r²SCAN+rVV10 gives a (001)-oriented In2GaAs3 surface (I-4m2, No. 119) (terminated by half a layer of Ga, with As beneath) a shift of the outer Ga atoms toward the vacuum, relative to the slab midplane of -1.18 Å.